* B2 AgCl: r2SCAN+rVV10 effective hole mass mh* along the direction of smallest mass 1.35 m0, hole effective mass in the heaviest direction 1.35 m0, energy separation between the VBM and the opposite-spin valence band edge 0.00 eV, energy separation between the highest and second-highest valence bands at the VBM k-point 0.00 eV
* calcium-ferrite-type CaGa2O4 (Pnma): r2SCAN meta-GGA effective hole mass mh* along the direction of smallest mass 2.58 m0, hole effective mass in the heaviest direction 11.83 m0, hole density-of-states effective mass 10.95 m0, energy separation between the highest and second-highest valence bands at the VBM k-point 0.00 eV, minimum energy spacing between the highest and second-highest valence bands near the band edge 0.00 eV, energy separation between the VBM and the opposite-spin valence band edge 0.00 eV
* Pb1 Se2 Sr1 (R-3m): r2SCAN+rVV10 effective hole mass mh* along the direction of smallest mass 0.42 m0, hole effective mass in the heaviest direction 0.44 m0, hole density-of-states effective mass 0.39 m0, energy separation between the highest and second-highest valence bands at the VBM k-point 0.79 eV, minimum energy spacing between the highest and second-highest valence bands near the band edge 0.69 eV, energy separation between the VBM and the opposite-spin valence band edge 0.00 eV
* Ca1 Pb1 S2 (I41/amd): r2SCAN meta-GGA effective hole mass mh* along the direction of smallest mass 0.20 m0, hole effective mass in the heaviest direction 7.51 m0, hole density-of-states effective mass 1.79 m0, energy separation between the highest and second-highest valence bands at the VBM k-point 0.17 eV, minimum energy spacing between the highest and second-highest valence bands near the band edge 0.00 eV, energy separation between the VBM and the opposite-spin valence band edge 0.00 eV
* Sr6YAl(BO3)6 (R-3): r2SCAN meta-GGA effective hole mass mh* along the direction of smallest mass 13.93 m0, hole effective mass in the heaviest direction 21.52 m0, hole density-of-states effective mass 20.00 m0, energy separation between the highest and second-highest valence bands at the VBM k-point 0.11 eV, minimum energy spacing between the highest and second-highest valence bands near the band edge 0.00 eV, energy separation between the VBM and the opposite-spin valence band edge 0.00 eV
* Sb2 Se1 Sr4 (I-42d): r2SCAN+rVV10 effective hole mass mh* along the direction of smallest mass 0.51 m0, hole effective mass in the heaviest direction 0.74 m0, hole density-of-states effective mass 1.03 m0, energy separation between the highest and second-highest valence bands at the VBM k-point 0.00 eV, minimum energy spacing between the highest and second-highest valence bands near the band edge 0.00 eV, energy separation between the VBM and the opposite-spin valence band edge 0.00 eV
* La2 Pb1 S4 (I-42d): r2SCAN+rVV10 effective hole mass mh* along the direction of smallest mass 1.01 m0, hole effective mass in the heaviest direction 10.73 m0, hole density-of-states effective mass 4.38 m0, energy separation between the highest and second-highest valence bands at the VBM k-point 0.06 eV, minimum energy spacing between the highest and second-highest valence bands near the band edge 0.00 eV, energy separation between the VBM and the opposite-spin valence band edge 0.00 eV